Computed values

Task: estimate the r2SCAN+rVV10 result for a 2D sheet of W2O3I4 [#12] (2 monolayers).
Answer: mean distance to the nearest neighbour 2.261 Å, height between the outermost atoms 13.67 Å and mean spacing of the layers 8.212 Å